Calculated properties

Within transition-state theory on rev-vdW-DF2//r²SCAN+rVV10, the reaction O-H* + O-Al(NMe2)2* → (O)2Al(NMe2)* + HNMe2 (later ligand exchange; following O-H* + Al(NMe2)3 → O-Al(NMe2)2* + HNMe2; the grafted Al is bonded to one O and one OH of the surface) on a-SiO$_2$ (4.1 OH/nm²) (A$_{cell}$ = 1.45 nm²) (remark: r2SCAN+rVV10 missed its lab check on barriers; may be largely strain; one patch of a glass that a learned potential made; the products lie above the transition state) is found to have a log₁₀(k/s⁻¹) from the initial state at 100 °C of 11.6, a log₁₀(k/s⁻¹) from the initial state at 200 °C of 11.9 and a log₁₀(k/s⁻¹) from the initial state at 300 °C of 12.1.
The reaction N-H* + N-Zr(C5H5)(NMe2)2* → (N)2Zr(C5H5)(NMe2)* + HNMe2 (later ligand exchange; following N-H* + ZrCp(NMe2)3 → N-Zr(C5H5)(NMe2)2* + HNMe2; the grafted Zr is bonded to one NH of the surface) on β-Si$_3$N$_4$(0001) surface with 6.0 NH$_2$/nm² and 6.0 NH/nm² (A$_{cell}$ = 1.50 nm²) was studied in transition-state theory on HSE06-D3(BJ)//r²SCAN+rVV10 with a ωB97M-V cluster correction (remark: r2SCAN+rVV10 missed its lab check on barriers; may be largely strain), where its common logarithm of the barrier-crossing rate coefficient in s⁻¹ at 100 °C equals 2.0, its common logarithm of the barrier-crossing rate coefficient in s⁻¹ at 200 °C equals 4.2, its common logarithm of the barrier-crossing rate coefficient in s⁻¹ at 300 °C equals 5.7 and its common logarithm of the barrier-crossing rate coefficient in s⁻¹ at 400 °C equals 6.7.
The reaction Ge-H* + Si2Cl6 → Ge-Cl* + SiH(SiCl3)Cl2 (ligand's swap with surface hydrogen; SiCl3 = trichlorosilyl) on Ge(100)-(2×1), with one H on each dimer atom (1.28 nm² cell) was studied in transition-state theory on HSE06-D3(BJ)//r²SCAN+rVV10 with a ωB97M-V cluster correction (remark: not checked against measurements), where its log10 k (s⁻¹) for barrier crossing from the adsorbed state, 300 °C equals -0.4 and its log10 k (s⁻¹) for barrier crossing from the adsorbed state, 400 °C equals 1.6.
Within transition-state theory on ωB97M-V//r²SCAN+rVV10, the ligand transfer O* + TiF4 → O-TiF3* + F*, which hands F to a top Al atom (originally bonded to 3 O) on clean (0001) facet of α-Al$_2$O$_3$ (1.37 nm² slab cell) (remark: not checked against measurements; a higher saddle may lie on the way) is found to have a log10 k (k in s⁻¹) at 150 °C, starting from the adsorbed state of 11.5, a log10 k (k in s⁻¹) at 250 °C, starting from the adsorbed state of 11.8 and a log10 k (k in s⁻¹) at 350 °C, starting from the adsorbed state of 12.0.
Within transition-state theory on rev-vdW-DF2//r²SCAN+rVV10, the reaction OH* → O* + H* (decomposition of an adsorbed fragment; the group's H moves to a surface Si atom that is two bonds from its site, and its O atom bonds to a surface Ge atom that is bonded to its site) at the two atoms of one dimer (Si-OH and Si-H) on otherwise clean Si$_{0.5}$Ge$_{0.5}$(001)-2×1 with its in-plane lattice constant fixed to that of Si (strain −2.0%) (in-plane supercell area 2.36 nm²) (remark: r2SCAN+rVV10 missed its lab check on barriers; one random arrangement of the alloy) is found to have a base-10 logarithm of the barrier-crossing rate constant in s⁻¹ at 400 °C of 3.2, a base-10 logarithm of the barrier-crossing rate constant in s⁻¹ at 600 °C of 5.4, a base-10 logarithm of the barrier-crossing rate constant in s⁻¹ at 800 °C of 6.7 and a base-10 logarithm of the barrier-crossing rate constant in s⁻¹ at 1000 °C of 7.7.
Within transition-state theory on RPBE//r²SCAN+rVV10, the etch step (*Si)2(*SiH)Si(NH2) + HF(g) + H2O(g) → (*Si)(*SiH)SiF(NH2) + *SiH + H2O(g) (HF breaking the Si-Si back bond, with H2O as the proton's relay) on Si(100)-2×1 with each dimer capped by one NH$_2$ and one H and all NH$_2$ aligned along one side of the row (A$_{cell}$ = 1.18 nm²) (remark: r2SCAN+rVV10 missed its lab check on barriers) is found to have a log₁₀ of the surface reaction rate constant k (s⁻¹) from the adsorbed state at 25 °C of -22.4, a log₁₀ of the surface reaction rate constant k (s⁻¹) from the adsorbed state at 250 °C of -7.2 and a log₁₀ of the surface reaction rate constant k (s⁻¹) from the adsorbed state at 600 °C of 1.0.
The reaction AlMe2* → AlMe* + Me* (further dissociation; following AlMe3 → AlMe2* + Me*; the grafted Al is bonded to three Pt of the surface) on clean (111) surface of Pt (in-plane supercell area 1.07 nm²) was studied in transition-state theory on RPBE//r²SCAN+rVV10 (remark: not checked against measurements; a ligand had already left the adsorbed group, unlike in the equation; its electronic state is in doubt; the starting fragment isn't quite the equation's; the starting surface has a lower form), where its log10(k/s⁻¹) from the start of the reaction path at 100 °C equals -13.2, its log10(k/s⁻¹) from the start of the reaction path at 200 °C equals -7.9, its log10(k/s⁻¹) from the start of the reaction path at 300 °C equals -4.5 and its log10(k/s⁻¹) from the start of the reaction path at 400 °C equals -2.0.
Within transition-state theory on r²SCAN+rVV10, the reaction OH* + H2O2 → OOH* + H2O (surface group's replacement) on hydroxylated m-HfO$_2$(-111) slab carrying 2.3 terminal OH and 2.3 bridging OH groups per square nanometre (A$_{cell}$ = 1.31 nm²) (remark: not checked against measurements; the barrier may be largely the molecule's release from another site; the products lie above the transition state; the reference surface relaxed to a lower form; the surface rearranged as it relaxed) is found to have a log10 k for the surface reaction of the adsorbed reactant (k in s⁻¹, 100 °C) of 8.7, a log10 k for the surface reaction of the adsorbed reactant (k in s⁻¹, 200 °C) of 9.6, a log10 k for the surface reaction of the adsorbed reactant (k in s⁻¹, 300 °C) of 10.1 and a log10 k for the surface reaction of the adsorbed reactant (k in s⁻¹, 400 °C) of 10.5.